HSE06 hybrid DFT predicts that substitutional Au on the Nb site in B-Nb2O5 (C2/c) has a distance from the Au atom to its nearest neighbour, O (charge -4) of 1.96 Å and a displacement of the Au atom from the lattice site (charge -4) of 0.98 Å.
HSE06 hybrid DFT gives Au on La's site in rhombohedral LaAlO3 (R-3c) a distance from the Au atom to its nearest neighbour, O (charge -3) of 2.73 Å, a displacement of the Au atom from the lattice site (charge -3) of 0.02 Å, a distance from the Au atom to its nearest neighbour, O (charge -4) of 2.82 Å and a displacement of the Au atom from the lattice site (charge -4) of 0.02 Å.
r2SCAN meta-GGA gives substitutional Au on the Ti site in Pb2ZrTiO6 (R3m) a distance from the Au atom to its nearest neighbour, O (charge 0) of 2.00 Å, a displacement of the Au atom from the lattice site (charge 0) of 0.11 Å, a distance from the Au atom to its nearest neighbour, O (charge -1) of 2.00 Å, a displacement of the Au atom from the lattice site (charge -1) of 0.08 Å, a distance from the Au atom to its nearest neighbour, O (charge -3) of 2.00 Å and a displacement of the Au atom from the lattice site (charge -3) of 1.05 Å.
r2SCAN meta-GGA predicts that substitutional Au on the Ti site in tetragonal PbTiO3 has a distance from the Au atom to its nearest neighbour, O (charge -1) of 1.99 Å, a displacement of the Au atom from the lattice site (charge -1) of 0.24 Å, a distance from the Au atom to its nearest neighbour, O (charge -3) of 1.99 Å and a displacement of the Au atom from the lattice site (charge -3) of 1.03 Å.
HSE06 hybrid DFT predicts that an Au interstitial in orthorhombic perovskite PbZrO3 (Pbam) (remark: this charge state isn't settled) has a distance from the Au atom to its nearest neighbour, O (charge +5) of 1.98 Å, a distance from the Au atom to its nearest neighbour, O (charge +3) of 2.00 Å, a distance from the Au atom to its nearest neighbour, O (charge +1) of 2.05 Å, a distance from the Au atom to its nearest neighbour, O (charge -1) of 2.59 Å, a distance from the Au atom to its nearest neighbour, Pb (charge -3) of 2.64 Å and a distance from the Au atom to its nearest neighbour, Pb (charge -5) of 2.63 Å.